{"formula": "Fe5NiB6", "sg": "Amm2", "case": "neutral Fe vacancy (site 1 of 3), 36-atom cell", "xc": "HSE12", "density of states within about 0.4 eV of the Fermi level [states/eV per atom]": 0.176, "spin polarisation near the Fermi level [%]": -10.97, "net spin moment of the cell [μB]": 29.92, "largest spin moment on one atom [μB]": 2.550}
{"formula": "Cu5Ti", "sg": "F-43m", "xc": "LDA", "density of states within about 0.4 eV of the Fermi level [states/eV per atom]": 0.586}
{"formula": "AlV2C MAX phase", "case": "manganese atom occupying a vanadium lattice site, substitution level 1/16", "xc": "AM05", "remark": "doubtful: it includes the strain energy of another functional's geometry", "substitution energy [eV]": 0.85}
{"formula": "PbSnGeBr6", "sg": "P312", "xc": "vdW-DF2", "volume [Å³ per atom]": 37.0}
{"formula": "SnIn3Ag2Zr2", "sg": "Fmmm", "xc": "HSE06", "density of states within about 0.4 eV of the Fermi level [states/eV per atom]": 0.293, "shear modulus (Hill average) [GPa]": 48.89, "Young's modulus (Hill average) [GPa]": 125.2, "energy of mixing from ZrAgIn2 and ZrAgSn2 in the P4/mmm structure [meV/atom]": -24.98, "Poisson's ratio (Hill average)": 0.281, "longitudinal speed of sound in a polycrystal [km/s]": 4.323}
{"formula": "SnSi6C", "sg": "P3m1", "case": "neutral Si vacancy (site 2 of 6), 32-atom cell", "xc": "GFN1-xTB (tight binding)", "density of states within about 0.4 eV of the Fermi level [states/eV per atom]": 0.412}
{"formula": "BiRh9P5", "sg": "P1", "case": "middle impurity pair", "xc": "PBEsol", "shortest distance between the two Bi atoms [Å]": 3.768}
{"formula": "Sc4SnSbTe2", "sg": "P2/m", "case": "Br substituting for Te (site 1 of 2), 12.5% Br", "xc": "HLE17", "density of states within about 0.4 eV of the Fermi level [states/eV per atom]": 0.576}
{"formula": "V2Te3", "sg": "C2/m", "xc": "rVV10", "remark": "without LO-TO splitting", "highest zone-center phonon [cm⁻¹]": 285}
{"formula": "Al3In2P4Sb", "sg": "Cm", "case": "neutral phosphorus interstitial, supercell of 30 atoms", "xc": "DD-RSH-CAM", "calculated gap between filled and empty levels [eV]": 0.811, "net spin moment of the cell [μB]": 1, "largest spin moment on one atom [μB]": 0.238}
{"formula": "Cu3Au-type InNi3", "case": "gold atom occupying a nickel lattice site, substitution level 1/24", "xc": "PBEsol", "density of states within about 0.4 eV of the Fermi level [states/eV per atom]": 1.134, "spin polarisation near the Fermi level [%]": -25.32, "net spin moment of the cell [μB]": 4.802, "largest spin moment on one atom [μB]": 0.274}
{"formula": "Al3ZnAg4La2", "sg": "C222", "case": "neutral lanthanum interstitial, 30-atom supercell, referenced to the pure elements", "xc": "PBEsol", "formation energy [eV]": 2.51}
{"formula": "ZnPd6W", "sg": "P4/mmm", "case": "neutral antisite palladium on the tungsten sublattice, 32-atom supercell, referenced to the pure elements", "xc": "HSE06", "remark": "doubtful: it includes the strain energy of another functional's geometry", "formation energy [eV]": -0.13}
{"formula": "Sn3Ca5H", "sg": "Fmmm", "case": "neutral missing hydrogen atom, supercell of 36 atoms", "xc": "HSE06", "density of states within about 0.4 eV of the Fermi level [states/eV per atom]": 0.386}
{"formula": "Sn2F3Cl", "sg": "P213", "case": "neutral Cl interstitial, 24-atom cell", "xc": "LDA", "net spin moment of the cell [μB]": 0.996, "largest spin moment on one atom [μB]": 0.326}
{"formula": "BiSn3Sc2", "sg": "I41/amd", "xc": "r2SCAN+rVV10+SOC", "density of states within about 0.4 eV of the Fermi level [states/eV per atom]": 0.429}
{"formula": "MAX-phase AlTi2N", "case": "chromium atom occupying a titanium lattice site, substitution level 1/16", "xc": "HSE06", "substitution energy [eV]": 2.00}
{"formula": "RhPdAs", "case": "(100) film, about 8 Å thick (on the ordered crystal's own axes)", "xc": "HSE06", "calculated band gap [eV]": 0.00}
{"formula": "Ga5RhLa", "sg": "P4/mmm", "case": "neutral missing lanthanum atom, 28-atom supercell, referenced to the pure elements", "xc": "r2SCAN+SOC", "remark": "doubtful: it includes the strain energy of another functional's geometry", "formation energy [eV]": 3.54}
{"formula": "ZnCd7Se5Te3", "sg": "Pm", "case": "neutral tellurium interstitial, 32-atom supercell, referenced to the pure elements", "xc": "SCAN+rVV10", "remark": "doubtful: it includes the strain energy of another functional's geometry", "formation energy [eV]": 1.74}
{"formula": "LiTaO3", "sg": "Cmcm", "case": "(010) surface, 11.3 Å film", "xc": "MACE-MPA-0+D3(BJ) (machine-learned potential)", "surface energy [J/m²]": 2.87}
{"formula": "CaNi2In2", "sg": "C2/m", "xc": "TM", "density of states within about 0.2 eV of the Fermi level [states/eV per atom]": 0.642}
{"formula": "KICl2 (001) surface", "sg": "C2/c", "case": "d_slab = 13.0 Å", "xc": "LDA", "remark": "doubtful: it includes the strain energy of another functional's geometry", "surface energy [J/m²]": 0.10}
{"formula": "thortveitite-type Ca2As2O7", "case": "germanium atom occupying an arsenic lattice site, substitution level 1/6", "xc": "HSE06", "calculated widest gap near the Fermi level [eV]": 3.111, "calculated gap between filled and empty levels [eV]": 2.299, "net spin moment of the cell [μB]": 1, "largest spin moment on one atom [μB]": 0.731}